1. Cs2HgGeCl6 in Fm-3m: mBJ hole mass (harmonic mean over directions) 0.575 m_e
2. ZnN6 in C2, -2.4% biaxial strain in the (001) plane: PBEsol static permittivity 5
3. CdTiMg₂ in P4/mmm: PBEsol (remark: not the ground state) net moment 0.2 μB per atom
4. CuAgF₆ in R3̄, +1.2% biaxial strain parallel to (112̄0): r²SCAN volume 13 Å³ per atom
5. TiZr₄WN₆ in P4mm, constrained to the HfZr₄TiN₆ lattice: HSE06 density of states within about 0.4 eV of the Fermi level 0.364 states/eV per atom
6. Ti₂TaS₅Se in P3m1: rVV10 calculated band gap 0.0 eV
7. CsClF₆ in R3̄: MS1 volume 18 Å³ per atom
8. Ba2MgN6C6O6 in R-3: HSE06+BSE binding energy of the lowest direct exciton 1.560 eV, energy of the lowest bright exciton 4.366 eV, refractive index at 589 nm with excitons 1.959
9. Ag₂LiSbS₄ in I4̄, ε_[110] = -1%, uniaxial: PBEsol (remark: without LO-TO splitting) top optical phonon 368 cm⁻¹
10. Hf2ZrRh in P4/mmm: PBEsol (remark: without LO-TO splitting) top optical phonon 189 cm⁻¹
11. PbCdNa₂ in F4̄3m: PBEsol bulk modulus 28 GPa
12. tantalum tetrafluoride in I4/mmm: r²SCAN+rVV10+SOC density of states within about 0.2 eV of the Fermi level 0.388 states/eV per atom